Simulation summary

## Cl10Gd6Ru in P-1, triclinic
r2SCAN+rVV10 results
electron density of states mass: 8.9 m_e
effective density of conduction states at 300 K: 6.6e+20 per cm³
distance to the next conduction band of its spin: 0.00 eV
hole mass: 14 m_e
hole density of states mass: 9.5 m_e
effective density of valence states at 300 K: 7.3e+20 per cm³

## C6H8CuN6O8 in P2_1/c, monoclinic
r2SCAN+rVV10 results
electron mass (along [10−1]): 17 m_e

## Ag2F4Zn in Pbam, orthorhombic
r2SCAN meta-GGA results
bulk over shear modulus: 3.70
longitudinal sound speed: 3.81 km/s
transverse sound speed: 1.70 km/s
mean sound speed: 1.92 km/s
Debye temperature: 242 K
minimum lattice thermal conductivity: 0.72 W/(m K)

## Cl6Cs3Mn in I4/mmm, tetragonal
HSE06 hybrid DFT results
sizes of the largest moments within atomic spheres (Mn): 3.71 μB

## Bi4Eu3Li4 in Immm, orthorhombic
r2SCAN+rVV10 results
mean Bader charge (Li): 0.85 e
mean Bader charge (Eu): 1.28 e
mean Bader charge (Bi): -1.81 e

## β-pyrochlore KO6Os2
r2SCAN meta-GGA results
mean Bader charge (K): 0.92 e
mean Bader charge (Os): 2.52 e
mean Bader charge (O): -0.99 e

## Ca3La5Te8 in R-3m, rhombohedral
r2SCAN+rVV10 results
elastic constant (C11): 87.9 GPa
elastic constant (C12): 26.9 GPa
elastic constant (C13): 42.8 GPa
elastic constant (C33): 73.3 GPa
elastic constant (C44): 45.5 GPa
elastic constant (C14): -21.2 GPa

## Sr2PN3 in Cmcm
r2SCAN meta-GGA results
hole mass (along c): 0.67 m_e
hole mass (along b): 0.85 m_e

## CeMnO6Pu in P4_2nm, tetragonal
r2SCAN+U results
hole mass (in the ab plane): 2.5 m_e
hole mass (along c): 1.6 m_e

## Li2N4ReSc in I2_12_12_1, orthorhombic
r2SCAN shifted to the HSE06 gap results
refractive index at 589 nm (along a): 2.48
refractive index at 589 nm (along b): 2.58
refractive index at 589 nm (along c): 2.60

## GeSSc4Te2 in P2/m, monoclinic
r2SCAN meta-GGA results
nearest neighbours (Sc–Ge): 2.66 Å
nearest neighbours (Sc–S): 2.66 Å
nearest neighbours (Sc–Te): 2.96 Å

## FFeO in Pnma, orthorhombic
r2SCAN+U results
field gradient Vzz (Fe): 4.99 ×10²¹ V/m²
field gradient's asymmetry (Fe): 0.31
field gradient Vzz (O): -5.39 ×10²¹ V/m²
field gradient's asymmetry (O): 0.38
quadrupole coupling size (O): 3.34 MHz
highest NQR line (O): 0.975 MHz

## CsF7Pu2 in Cmmm, orthorhombic
r2SCAN+U results
mean Bader charge (Cs): 0.94 e
mean Bader charge (Pu): 2.34 e
mean Bader charge (F): -0.80 e

## MnO8P2Zn2 in P2_1/c, monoclinic
r2SCAN+U results
gap slope with pressure: 15.8 meV/GPa
calculated gap slope with log volume: -1.13 eV
calculated least direct gap slope with log volume: -0.95 eV
log moment slope with log volume: 0.02
hydrostatic bulk modulus: 71.6 GPa

## benitoite-type CaKO9P3
r2SCAN meta-GGA results
mean Bader basin volume (K): 21.0 Å³
mean Bader basin volume (Ca): 11.9 Å³
mean Bader basin volume (P): 2.9 Å³
mean Bader basin volume (O): 17.9 Å³

## Hf2NpSe6 in C2/m, monoclinic
r2SCAN+rVV10 results
field gradient Vzz (Hf): -5.61 ×10²¹ V/m²
field gradient's asymmetry (Hf): 0.12
quadrupole coupling size (Hf): 457 MHz
highest NQR line (Hf): 97.9 MHz